Simulation summary

With HSE06 + SOC, we obtain for the Al0.25Ga0.75As0.5625Sb0.4375/In0.25Ga0.75As0.75Sb0.25 heterojunction on a (001) InP substrate a ΔEc (second layer relative to the first layer) of -0.450 eV, a ΔEv (first layer relative to the second layer) of -0.031 eV, a calculated bandgap of the first layer of 1.015 eV and a calculated bandgap of the second layer of 0.534 eV.